Simulation summary

| Formula | System | Functional | Remark | Core-level Ru 3d5/2 binding energy (from the Fermi level, calibrated to one measured line) [eV] | Core-level Ru 3d5/2 binding-energy shift (relative to the substrate's own line) [eV] |
|---|---|---|---|---|---|
| uncovered (0001) face of ruthenium | surface Ru atom (bonded to 9 Ru, and to N of the adsorbate; level with the adsorbate-free surface's top heavy atom; one of 2 alike) beside the adsorbed product of the step SiMe3* → SiMe2* + Me* (earlier: SiMe3(NMe2) dissociates at its bond to NMe2), adsorption density 0.99 nm⁻² | RPBE ΔSCF on r2SCAN+rVV10 geometries | its lab check passed, but had no case like this; the product may have lower forms | 279.80 | -0.19 |